DFT results

Sc2V4Si3C3 (C2/c) was studied in r²SCAN, where its mean Bader basin volume (Sc) equals 10.2 Å³, its mean Bader basin volume (V) equals 9.1 Å³, its mean Bader basin volume (Si) equals 18.8 Å³ and its mean Bader basin volume (C) equals 11.6 Å³. Within r²SCAN, Ba5AgAu2 (I4/mcm, No. 140) is found to have a mean Bader basin volume (Ba) of 36.3 Å³, a mean Bader basin volume (Ag) of 53.8 Å³ and a mean Bader basin volume (Au) of 40.6 Å³. Within r²SCAN, K2S2O8 (P-1) is found to have a mean Bader basin volume (K) of 19.9 Å³, a mean Bader basin volume (S) of 3.8 Å³ and a mean Bader basin volume (O) of 16.8 Å³. Within r2SCAN+rVV10, RbNa4Br5 (C2/m, No. 12) is found to have a mean Bader basin volume (Rb) of 26.7 Å³, a mean Bader basin volume (Na) of 9.9 Å³ and a mean Bader basin volume (Br) of 43.7 Å³.